HISS predicts that an O vacancy with added F near the interface of amorphous SiO2 on amorphous InGaZnO4 (model 2) (0.4 Å into the amorphous SiO2 from interface 1) (remark: one site in one model; includes a wider rearrangement of the stack; not checked against measurements) has a ΔE_pass relative to F₂ molecules, E_F at mid-gap of a-InGaZnO₄ (negative = exothermic) of -5.84 eV and an energy change on passivation from HF, evolving 1/2 H₂, with the Fermi level at midgap of amorphous InGaZnO₄ (exothermic < 0) of -2.80 eV.